## CaGa<sub>2</sub>O<sub>4</sub> (P2<sub>1</sub>/c)
r2SCAN meta-GGA results
phonon cutoff frequency: 786 cm^-1
highest zone-center longitudinal optical phonon frequency: 786 cm^-1
phonon band center: 360 cm^-1
Θ<sub>D</sub> from the first moment of the phonon DOS: 690 K
widest gap in the phonon density of states: 81 cm^-1
phonon zero-point energy E<sub>ZP</sub>: 66.9 meV/atom

## AgCrP2Se6 (C2)
r²SCAN+rVV10 results
phonon cutoff frequency: 496 cm^-1
phonon band center: 187 cm^-1
Θ<sub>D</sub> from the first moment of the phonon DOS: 358 K
widest gap in the phonon density of states: 114 cm^-1
phonon zero-point energy E<sub>ZP</sub>: 34.7 meV/atom
mass-specific isochoric heat capacity at 298 K: 0.327 J g⁻¹ K⁻¹